We ran PBE on Y2CuS4 (I4/mmm) (remark: doubtful) and found that its electronic DOS in a window of about ±0.2 eV centered on the Fermi energy is 0.168 states/eV per atom. When MnP-type NiSi (Pnma) (+2.25% shear strain between [010] and [100]) is calculated with LDA, the electronic DOS in a window of about ±0.2 eV centered on the Fermi energy is 0.255 states/eV per atom, the energy difference ΔE with respect to the unstrained lattice is 2.698 meV per atom and the shear stress is 3.314 GPa. We ran WC on Cu (I4/mmm) and found that its electronic DOS in a window of about ±0.2 eV centered on the Fermi energy is 0.307 states/eV per atom and its avg. Fermi velocity vF is 10.80 10⁵ m/s. We ran revPBE on hexagonal WC (P-6m2) and found that its electronic DOS in a window of about ±0.2 eV centered on the Fermi energy is 0.142 states/eV per atom. When AgSbF2Br2 (P4mm) (-0.5% biaxial strain in the (001) plane) is calculated with LDA (remark: doubtful: it relaxed to a cell whose proportions differ from the given one's by over 8%), the electronic DOS in a window of about ±0.2 eV centered on the Fermi energy is 0.096 states/eV per atom, the energy difference ΔE with respect to the unstrained lattice is 0.238 meV per atom and the mean biaxial stress (tension positive) is -0.457 GPa. We ran PBE on CrAgF3 (I4/mcm) (no spin) and found that its electronic DOS in a window of about ±0.2 eV centered on the Fermi energy is 1.483 states/eV per atom. We ran PBE on InTiBi2O6 (Amm2) and found that its electronic DOS in a window of about ±0.2 eV centered on the Fermi energy is 0.330 states/eV per atom. When Ti2FeS4 (C2/m) (+3% biaxial strain in the (001) plane, other dimensions held) is calculated with LDA (remark: doubtful: the average over energy may be far from the value at the Fermi level itself, and can even change the other way), the electronic DOS in a window of about ±0.2 eV centered on the Fermi energy is 0.591 states/eV per atom. When Hg2Pb3Te5 (C2/m) is calculated with r²SCAN, the electronic DOS in a window of about ±0.2 eV centered on the Fermi energy is 0.236 states/eV per atom. We ran LDA on AlAg (P-6m2) (-0.8% biaxial strain in the (0001) plane) and found that its electronic DOS in a window of about ±0.2 eV centered on the Fermi energy is 0.229 states/eV per atom, its avg. Fermi velocity vF is 9.943 10⁵ m/s, its energy difference ΔE with respect to the unstrained lattice is 1.091 meV per atom and its mean biaxial stress (tension positive) is -1.545 GPa. When B2 TmMg (Pm-3m) is calculated with r²SCAN, the electronic DOS in a window of about ±0.2 eV centered on the Fermi energy is 4.060 states/eV per atom, the avg. Fermi velocity vF is 1.002 10⁵ m/s, the spin polarization ratio near the Fermi energy is -79.63 % and the maximum site-projected spin moment is 1.479 Bohr magnetons. When PtReS4 (P2/m) is calculated with optB88-vdW, the electronic DOS in a window of about ±0.2 eV centered on the Fermi energy is 0.536 states/eV per atom. When Ga4TiSr (P6/mmm) is calculated with r²SCAN, the electronic DOS in a window of about ±0.2 eV centered on the Fermi energy is 0.584 states/eV per atom. We ran vdW-DF on SnHgS2 (P-6m2) and found that its electronic DOS in a window of about ±0.2 eV centered on the Fermi energy is 0.143 states/eV per atom. We ran PBEsol on Ni2Pt2GeSi3 (Pm) (+1.6% biaxial strain in the (001) plane, other dimensions held) and found that its electronic DOS in a window of about ±0.2 eV centered on the Fermi energy is 0.314 states/eV per atom, its energy difference ΔE with respect to the unstrained lattice is 8.675 meV per atom and its mean biaxial stress (tension positive) is 6.221 GPa. We ran PBEsol on ZnPdNi3Co3 (P4mm) (-1.5% biaxial strain in the (110) plane, other dimensions held) and found that its electronic DOS in a window of about ±0.2 eV centered on the Fermi energy is 1.172 states/eV per atom, its spin polarization ratio near the Fermi energy is -72.29 %, its maximum site-projected spin moment is 1.700 Bohr magnetons, its energy difference ΔE with respect to the unstrained lattice is 7.819 meV per atom and its mean biaxial stress (tension positive) is -7.375 GPa.